Computed values

SevenNet-0 (machine-learned potential) predicts that Mo2AgCu3Te8 (F222) (remark: doubtful: it includes the strain energy of another functional's geometry) has an energy of mixing from Cu2MoTe4 and Ag2MoTe4 in the P-42m structure of -2.955 meV/atom.